r²SCAN predicts that Au-197 Moessbauer spectrometry of NbCoAu [Cmcm] has a quadrupole splitting (Au) of -1.37 mm/s, a field gradient Vzz (Au) of -12.9 ×10²¹ V/m² and a field gradient's asymmetry (Au) of 0.05.
r²SCAN predicts that Au-197 Moessbauer spectrometry of Au$_{2}$GaSn$_{8}$ [C2/m] has a quadrupole splitting (Au) of 0.83 mm/s, a field gradient Vzz (Au) of 6.84 ×10²¹ V/m² and a field gradient's asymmetry (Au) of 0.98.
r2SCAN+rVV10 gives Au-197 Moessbauer spectrometry of Ag$_{2}$BiAuCl$_{6}$ [P1] a quadrupole splitting (Au) of -3.57 mm/s, a field gradient Vzz (Au) of -33.0 ×10²¹ V/m² and a field gradient's asymmetry (Au) of 0.36.
r2SCAN+rVV10 predicts that Au-197 Moessbauer spectrometry of La$_{5}$AuS$_{4}$ [C2/m] has a quadrupole splitting (Au) of 1.04 mm/s, a field gradient Vzz (Au) of 9.22 ×10²¹ V/m² and a field gradient's asymmetry (Au) of 0.65.
r²SCAN predicts that Au-197 Moessbauer spectrometry of Pd$_{4}$Cu$_{4}$Au [I4/mmm] has a quadrupole splitting (Au) of -0.55 mm/s, a field gradient Vzz (Au) of -5.15 ×10²¹ V/m² and a field gradient's asymmetry (Au) of 0.00.
r²SCAN gives Ir-193 Moessbauer spectrometry of Y$_{4}$Fe$_{3}$IrSi$_{4}$ [P$\bar{4}$m2] a quadrupole splitting (Ir) of 1.66 mm/s, a field gradient Vzz (Ir) of 10.5 ×10²¹ V/m² and a field gradient's asymmetry (Ir) of 0.35.
r²SCAN predicts that the 193Ir Mössbauer spectrum of Sr2Ni3IrSn4 [P-4m2] has a quadrupole splitting (Ir) of -0.40 mm/s, a field gradient Vzz (Ir) of -2.59 ×10²¹ V/m² and a field gradient's asymmetry (Ir) of 0.00.
r²SCAN predicts that Ir-193 Moessbauer spectrometry of Cr$_{2}$IrB$_{2}$ [Cmcm] has a quadrupole splitting (Ir) of 2.69 mm/s, a field gradient Vzz (Ir) of 17.4 ×10²¹ V/m² and a field gradient's asymmetry (Ir) of 0.12.
r²SCAN predicts that Ir-193 Moessbauer spectrometry of HfIrAl$_{2}$ [Cmcm] has a quadrupole splitting (Ir) of 2.53 mm/s, a field gradient Vzz (Ir) of 16.1 ×10²¹ V/m² and a field gradient's asymmetry (Ir) of 0.36.
r²SCAN predicts that Ir-193 Moessbauer spectrometry of La$_{3}$Ir$_{2}$PdSn$_{3}$ [P$\bar{6}$2m] has a quadrupole splitting (Ir) of 6.48 mm/s, a field gradient Vzz (Ir) of 42.0 ×10²¹ V/m² and a field gradient's asymmetry (Ir) of 0.00.
r2SCAN+rVV10 predicts that Au-197 Moessbauer spectrometry of Ba$_{2}$Pd$_{3}$AuBi$_{4}$ [P$\bar{4}$m2] has a quadrupole splitting (Au) of -0.06 mm/s.
r²SCAN gives the 197Au Mössbauer spectrum of Mg4Au2Ge [R-3m] a quadrupole splitting (Au) of 0.18 mm/s, a field gradient Vzz (Au) of 1.69 ×10²¹ V/m² and a field gradient's asymmetry (Au) of 0.00.
r²SCAN predicts that Au-197 Moessbauer spectrometry of YAuO$_{2}$ [P6$_{3}$/mmc] has a quadrupole splitting (Au) of -3.93 mm/s, a field gradient Vzz (Au) of -37.0 ×10²¹ V/m² and a field gradient's asymmetry (Au) of 0.00.
r²SCAN gives the 193Ir Mössbauer spectrum of Ni2Rh3Ir2 [P-1] a quadrupole splitting (Ir) of 0.48 mm/s, a field gradient Vzz (Ir) of 3.08 ×10²¹ V/m² and a field gradient's asymmetry (Ir) of 0.17.
r²SCAN predicts that the 193Ir Mössbauer spectrum of La2FeIrSi4 [Amm2] has a quadrupole splitting (Ir) of 0.31 mm/s, a field gradient Vzz (Ir) of 1.84 ×10²¹ V/m² and a field gradient's asymmetry (Ir) of 0.71.
r²SCAN predicts that Ir-193 Moessbauer spectrometry of MgNiIr$_{4}$Ga$_{2}$ [P4/mmm] has a quadrupole splitting (Ir) of 0.15 mm/s, a field gradient Vzz (Ir) of 0.90 ×10²¹ V/m² and a field gradient's asymmetry (Ir) of 0.82.
r2SCAN+rVV10 gives Au-197 Moessbauer spectrometry of Tl$_{2}$AuInBr$_{6}$ [P1] a quadrupole splitting (Au) of -3.57 mm/s, a field gradient Vzz (Au) of -33.3 ×10²¹ V/m² and a field gradient's asymmetry (Au) of 0.28.
r²SCAN predicts that Au-197 Moessbauer spectrometry of Au(AsF$_{6}$)F [Imma] has a quadrupole splitting (Au) of 2.52 mm/s, a field gradient Vzz (Au) of 22.8 ×10²¹ V/m² and a field gradient's asymmetry (Au) of 0.52.
r2SCAN+rVV10 predicts that the Mössbauer hyperfine parameters of 193Ir in La8Ir3AuTe4 [R-3m, rhombohedral] has a quadrupole splitting (Ir) of -1.00 mm/s, a field gradient Vzz (Ir) of -6.12 ×10²¹ V/m² and a field gradient's asymmetry (Ir) of 0.58.
r²SCAN gives Au-197 Moessbauer spectrometry of Pd$_{3}$Au$_{2}$In$_{4}$ [C2/m] a quadrupole splitting (Au) of 1.87 mm/s, a field gradient Vzz (Au) of 15.9 ×10²¹ V/m² and a field gradient's asymmetry (Au) of 0.83.
r²SCAN gives the 197Au Mössbauer spectrum of VPd6Au [P4/mmm] a quadrupole splitting (Au) of 0.41 mm/s, a field gradient Vzz (Au) of 3.90 ×10²¹ V/m² and a field gradient's asymmetry (Au) of 0.00.
r²SCAN predicts that Ir-193 Moessbauer spectrometry of Zr$_{2}$IrSi$_{2}$ [Immm] has a quadrupole splitting (Ir) of 1.55 mm/s, a field gradient Vzz (Ir) of 10.0 ×10²¹ V/m² and a field gradient's asymmetry (Ir) of 0.09.
r²SCAN predicts that Au-197 Moessbauer spectrometry of SrYAu$_{2}$Ga$_{2}$ [P$\bar{3}$m1] has a quadrupole splitting (Au) of 3.63 mm/s, a field gradient Vzz (Au) of 34.2 ×10²¹ V/m² and a field gradient's asymmetry (Au) of 0.00.
r²SCAN predicts that Au-197 Moessbauer spectrometry of AuIn$_{4}$ [Ccce] has a quadrupole splitting (Au) of -0.10 mm/s, a field gradient Vzz (Au) of -0.91 ×10²¹ V/m² and a field gradient's asymmetry (Au) of 0.36.